DFT results

When a C atom (bonded to 3 H and Si; one of 3 alike) of intact adsorbed SiMe4 on clean (001) face of HfO2 in the monoclinic phase (adsorbed at an areal density of 0.95/nm²) is calculated with r²SCAN ΔSCF on r²SCAN+rVV10 geometries (remark: its lab check passed, but had no case like this; the surface is metastable, as it has a lower form), the binding energy Eb of the carbon 1s level with respect to the vacuum level of the surface without adsorbates (calibrated to one measured line) is 289.67 eV.

We ran PBEsol ΔSCF on r²SCAN+rVV10 geometries on a C atom (in CH3; bonded to 3 H, and to Cu of the surface) of the adsorbed product of the step AlMe* → Al* + Me* (earlier: AlMe3 monomer dissociates at its bond to Me, then the fragment gives Me to the face) on pristine Cu(111) (adsorbed at an areal density of 1.14/nm²) (remark: its lab check passed, but had no case like this; the product may have lower forms) and found that its C 1s binding energy (referenced to the Fermi level, calibrated to one measured line) is 282.68 eV.

When a C atom (in C4H10Ga; bonded to 3 H and C; one of 2 alike) of reacted GaEt3 (split into C4H10ClGa (with Cl from the slab, on Cl) and C2H5 (on Ge)) on (2×1)-reconstructed Si0.5Ge0.5(100) with each dimer atom capped by a single Cl (adsorbed at an areal density of 0.82/nm²) is calculated with r²SCAN ΔSCF on r²SCAN+rVV10 geometries (remark: its lab check passed, but had no case like this; one random arrangement of the alloy; other products may be lower), the binding energy Eb of the carbon 1s level with respect to the vacuum level of the surface without adsorbates (calibrated to one measured line) is 290.06 eV.

When a C atom (in C6H16NSi; bonded to 3 H and C; C-C 1.54 Å; one of 3 alike) of reacted SiH3(NiPr2) (split into C6H16NSi (on Ga and N) and H (on Ga)) on bare GaN(10-10) (coverage 1.01 per nm²) is calculated with HSE06 ΔSCF on r²SCAN+rVV10 geometries (remark: its lab check passed, but had no case like this; other products may be lower), the binding energy Eb of the carbon 1s level with respect to the vacuum level of the surface without adsorbates (calibrated to one measured line) is 290.48 eV.

We ran r²SCAN ΔSCF on r²SCAN+rVV10 geometries on a C atom (in C4H10Ga; bonded to 3 H and C; C-C 1.54 Å) of the adsorbed product of the step O-H* + GaEt3 → O-GaEt2* + C2H6 on hydroxylated β-Ga2O3(010) at a terminal OH coverage of 5.8 nm⁻² and a bridging OH coverage of 5.8 nm⁻² (adsorbed at an areal density of 0.73/nm²) (remark: its lab check passed, but had no case like this; the product may have lower forms) and found that its binding energy Eb of the carbon 1s level with respect to the vacuum level of the surface without adsorbates (calibrated to one measured line) is 289.52 eV.

We ran PBEsol ΔSCF on r²SCAN+rVV10 geometries on a C atom (bonded to 3 H and C; one of 2 alike) of intact adsorbed acetylacetone (enol) on clean surface of Al2O3 in the amorphous phase (adsorbed at an areal density of 0.90/nm²) (remark: one small patch, and a learned potential made the glass; at best metastable, as a reacted form is lower) and found that its binding energy Eb of the carbon 1s level with respect to the vacuum level of the surface without adsorbates (calibrated to one measured line) is 290.80 eV.

We ran HSE06 ΔSCF on r²SCAN+rVV10 geometries on a C atom (in a molecule with no bond to the surface; bonded to N and 3 C; one of 2 alike) of intact adsorbed Mo(NtBu)2(NMe2)2 on α-cristobalite SiO2(101) with 4.9 single silanols per nm² (coverage 0.61 per nm²) (remark: its lab check passed, but had no case like this) and found that its binding energy Eb of the carbon 1s level with respect to the vacuum level of the surface without adsorbates (calibrated to one measured line) is 291.64 eV.

When a C atom (in C5H4; bonded to H and 2 C, and to Ir of the surface; C-C 1.42 to 1.48 Å, C-surface Ir 2.32 Å; one of 2 alike) of the adsorbed product of the step C5H5* → C5H4* + H* (earlier: Cp is adsorbed alone) on pristine Ir(111) (adsorbed at an areal density of 0.98/nm²) is calculated with RPBE ΔSCF on r²SCAN+rVV10 geometries (remark: its lab check passed, but had no case like this; the product may have lower forms), the C 1s binding energy (referenced to the Fermi level, calibrated to one measured line) is 284.22 eV.

When a C atom (bonded to H and 2 C, and to 3 Mo of the surface; one of 2 alike) of intact adsorbed Mo(C6H6)2 on pristine Mo(110) (adsorbed at an areal density of 0.89/nm²) is calculated with PBEsol ΔSCF on r²SCAN+rVV10 geometries (remark: its lab check passed, but had no case like this; partly dissociated, with a bond stretched by over 18%), the C 1s binding energy (referenced to the Fermi level, calibrated to one measured line) is 284.60 eV.

We ran PBEsol ΔSCF on r²SCAN+rVV10 geometries on a C atom (bonded to H, O and C, and to 2 W of the surface) of intact adsorbed benzaldehyde on pristine W(110) (adsorbed at an areal density of 0.88/nm²) (remark: its lab check passed, but had no case like this) and found that its C 1s binding energy (referenced to the Fermi level, calibrated to one measured line) is 285.93 eV.

We ran RPBE ΔSCF on r²SCAN+rVV10 geometries on a C atom (bonded to H, 2 C and Co, and to Ru of the surface; one of 4 alike) of intact adsorbed CoCp2 on pristine Ru(0001) (adsorbed at an areal density of 0.99/nm²) (remark: its lab check passed, but had no case like this; may be in another magnetic state) and found that its C 1s binding energy (referenced to the Fermi level, calibrated to one measured line) is 284.69 eV.

When a C atom (bonded to 3 H and C) of intact adsorbed acetic acid on bare (10-10) β-Si3N4 (adsorbed at an areal density of 0.76/nm²) is calculated with PBEsol ΔSCF on r²SCAN+rVV10 geometries (remark: its lab check passed, but had no case like this; at best metastable, as a reacted form is lower; a bond of the surface opens), the binding energy Eb of the carbon 1s level with respect to the vacuum level of the surface without adsorbates (calibrated to one measured line) is 289.95 eV.

We ran HSE06 ΔSCF on r²SCAN+rVV10 geometries on a C atom (bonded to 3 H and N; one of 10 alike) of intact adsorbed Ta(NMe2)5 on Si(100)-(2×1), with one F on each dimer atom (coverage 0.85 per nm²) (remark: its lab check passed, but had no case like this; at best metastable, as a reacted form is lower) and found that its binding energy Eb of the carbon 1s level with respect to the vacuum level of the surface without adsorbates (calibrated to one measured line) is 291.05 eV.

When a C atom (bonded to 2 H and 2 C; one of 2 alike) of intact adsorbed butanal on (001)-oriented anatase TiO2 after surface hydroxylation (4.7 × 10¹⁴ terminal OH groups/cm²) (adsorbed at an areal density of 0.78/nm²) is calculated with HSE06 ΔSCF on r²SCAN+rVV10 geometries (remark: the real surface's full reconstruction is left out; at best metastable, as a reacted form is lower; a bond of the surface opens), the binding energy Eb of the carbon 1s level with respect to the vacuum level of the surface without adsorbates (calibrated to one measured line) is 290.68 eV.

We ran r²SCAN ΔSCF on r²SCAN+rVV10 geometries on a C atom (bonded to 3 H and S) of intact adsorbed MeSO3H on hydroxylated (-111) surface of monoclinic ZrO2 with 4.5 bridging OH groups per nm² (adsorbed at an areal density of 0.75/nm²) (remark: its lab check passed, but had no case like this; at best metastable, as a reacted form is lower; a bond of the surface opens) and found that its binding energy Eb of the carbon 1s level with respect to the vacuum level of the surface without adsorbates (calibrated to one measured line) is 290.47 eV.